Simulation summary

crystal, symmetry, system, method, remark, net magnetization [Bohr magnetons per atom]
Pt6Cr2B (111) surface, #225, film thickness 4.6 Å, DFT (PBEsol), -, 0.7
Gd2Te3 (001) surface, #62, film thickness 11.6 Å, DFT (PBEsol), -, 2.8
PtCr, #123, -, DFT-LDA, -, 0.2
Sn4PtIr3Mn4, #215, -, DFT (PBEsol), not the ground state, 1.1
CuMg4O5 (110) surface, #139, film thickness 4.2 Å, HSE06 hybrid DFT, -, 0.1
NiPtCo2Fe2 (10-10) surface, #164, film thickness 3.5 Å, HSE06 hybrid DFT, -, 2.0
NiCo2, -, "(001) thin film, t_film ≈ 10 Å, surface ∥ parent {100}_cubic", HSEsol, -, 1.5
La6CSb2, -, "(111) thin film, ca. 12 Å thick, in the ordered crystal's own setting, outermost La sites occupied by Gd", HSE12s, -, 2.6
Cu2FeAlO4, P-3m1, "(10-10) surface, 9.8 Å film", HSE06 hybrid DFT, -, 0.6
GdSi (010) surface, #62, film thickness 7.7 Å, PBEsol+U, -, 3.7
AlCuF6, #148, -, DFT (PBEsol), -, 0.2
Ni4Cu, C2/m, -, DFT-LDA, -, 0.4